First-principles data

Q: What does r2SCAN give for BaGd2PtO5 in P4/mbm, #127 (remark: without LO-TO splitting)?
A: The ω_max(Γ) is 725 cm-1.

Task: estimate the r²SCAN+rVV10 result for InTe in R-3m (remark: without LO-TO splitting).
Answer: ω_max(Γ) 206 cm-1

Task: estimate the r2SCAN result for trilithium heptaphosphide in P212121, #19 (remark: without LO-TO splitting).
Answer: ω_max(Γ) 484 cm-1

Q: What does r2SCAN give for ZrNiGe in Pnma, #62 (remark: without LO-TO splitting)?
A: The ω_max(Γ) is 280 cm-1.

Task: estimate the r2SCAN result for ordered Ga0.875Al0.125As in F-43m, #216 (remark: without LO-TO splitting).
Answer: ω_max(Γ) 361 cm-1

Q: What does r2SCAN give for K3B3O4(OH)4·2H2O in Cmc21, #36 (remark: without LO-TO splitting)?
A: The ω_max(Γ) is 3504 cm-1.

Q: What does r2SCAN give for BaBe2(BO3)2 in Fddd, #70 (remark: without LO-TO splitting)?
A: The ω_max(Γ) is 1399 cm-1.

Q: What does r2SCAN give for potassium yttrium polyphosphate in P21, #4 (remark: without LO-TO splitting)?
A: The ω_max(Γ) is 1336 cm-1.

Q: What does r²SCAN+rVV10 give for K2SiAs2 in Ibam, #72 (remark: without LO-TO splitting)?
A: The ω_max(Γ) is 420 cm-1.

Q: What does r2SCAN give for arsenopyrite-type rhodium diphosphide in P21/c, #14 (remark: without LO-TO splitting)?
A: The ω_max(Γ) is 489 cm-1.

Q: What does PBEsol+U give for La2ZnRhO6 in P21/c (remark: without LO-TO splitting)?
A: The ω_max(Γ) is 635 cm-1.

Q: What does r2SCAN give for BaSi(BO3)2 in R-3, #148 (remark: without LO-TO splitting)?
A: The ω_max(Γ) is 1262 cm-1.

Task: estimate the r²SCAN+rVV10 result for Ca2Sb2S5 in P21/c, #14 (remark: without LO-TO splitting).
Answer: ω_max(Γ) 351 cm-1

Q: What does r2SCAN give for B2 ZrCo in Pm-3m (remark: without LO-TO splitting)?
A: The ω_max(Γ) is 194 cm-1.

Q: What does r²SCAN+U give for Suzuki-type Li6CoCl8 (remark: without LO-TO splitting)?
A: The ω_max(Γ) is 402 cm-1.

Task: estimate the r2SCAN result for CuBSe2 in C2/m, #12 (remark: without LO-TO splitting).
Answer: ω_max(Γ) 1030 cm-1